Within DFT (LDA), a (110) slab of AlCuNiZn [P4mm] (8.2 Å film) is found to have a WF of 4.9 eV.
A (010) slab of B4OsPu [Cmmm] (4.7 Å film) was studied in DFT-PBEsol (remark: not the ground state), where its WF equals 3.3 eV.
A (010) slab of LaNiO3 [C2/c] (10.9 Å film) was studied in DFT-r2SCAN (remark: doubtful), where its WF equals 5.7 eV.
A (001) surface slab of MoTa4 (about 8 Å thick ({100} on the underlying cubic axes), with V for the outermost Ta) was studied in DFT-HSE06, where its WF equals 3.3 eV.
The (100) surface of Mo2Sb3 [C2/m] (5.9 Å film) was studied in DFT-HSE06, where its WF equals 5.1 eV.
Within r2SCAN+SOC, a (100) slab of CuNb2Si2 [Immm] (12.8 Å film) is found to have a WF of 4.3 eV.
The (10-10) surface of GdCd3 [P63/mmc] (11.4 Å film) was studied in DFT-HSE06, where its WF equals 3.2 eV.
The (100) surface of SrMg4Ga2 [Cmmm] (9.0 Å film) was studied in HISS, where its WF equals 3.3 eV.